Q: What does r2SCAN+rVV10 give for the ligand transfer Cl* + Ga(CH3)3 → CH3* + GaCl(CH3)2, which hands CH3 to a top Ni atom (originally bonded to 5 Cl) on NiCl₂ (10-14) surface (surface unit cell of 1.44 nm²) (remark: the saddle may be that of another motion)?
A: The r(C-Ni) at the TS, bond formed is 1.97 Å, the r(Ga-Cl) at the TS, bond formed is 2.28 Å, the Ga-C separation at the saddle point (bond broken in the reaction) is 3.95 Å, the Cl–Ni distance at the saddle point, shorter of two bonds broken by the reaction is 2.36 Å, the Cl-Ni distance at the transition state, a bond that the reaction breaks, longer of two is 3.48 Å and the lower limit of the imaginary vibrational frequency at the transition state is 39 cm-1.